Q: What does DFT-LDA give for HfSnS4 in P3m1 (+0.75% shear strain between [1-100] and [11-20]) (remark: doubtful)?
A: The m<sub>e</sub>* is 0.48 m0.

Task: estimate the r2SCAN+D3(BJ) result for GaAl3P3As in R3m.
Answer: m<sub>e</sub>* 0.34 m0

Task: estimate the DFT (PBE) result for Sc4GeO8 in C2/m.
Answer: m<sub>e</sub>* 0.76 m0

Q: What does DFT (PBEsol) give for TiMg<sub>2</sub>SiO<sub>6</sub> in R3, No. 146 (uniaxially strained by -3.6% along [0001]) (remark: doubtful)?
A: The m<sub>e</sub>* is 2.16 m0.